DFT results

- NiRu$_4$Al$_5$ (P3m1): r²SCAN E$_f$ -0.24 eV atom⁻¹
- Zr$_5$Se$_4$ (I4/m): MACE-MPA-0 (machine-learned potential) lowest ω$_{opt}$(Γ) (< 0 if imaginary) 83.37 1/cm
- Pd$_3$Bi (I4/mmm): r²SCAN average volume per atom 17.3 Å^3/atom
- RuPt$_2$Ni$_2$Si$_5$ (P4mm): PET-OMat-S (machine-learned potential) bulk modulus B$_0$ 184 GPa
- MgLiCuSiSTe$_3$ (P1): r²SCAN E$_f$ -0.66 eV atom⁻¹
- ZnGe$_3$C$_2$ (P3m1): HSE (remark: doubtful: it includes the strain energy of another functional's geometry) E$_f$ 0.87 eV atom⁻¹
- Mg6SnAl (P4/mmm): LDA DOS near E$_F$ (about ±0.2 eV) 0.409 states/eV per atom, modulus of rigidity (Hill average) 26.06 GPa, Young's modulus E in the Hill approximation 66.98 GPa, C$_{11}$ 88.25 GPa, C$_{12}$ 30.09 GPa, C$_{13}$ 34.79 GPa
- Ag$_5$Sn$_2$ (P4/mmm): MACE-MPA-0 (machine-learned potential) E$_f$ 0.05 eV atom⁻¹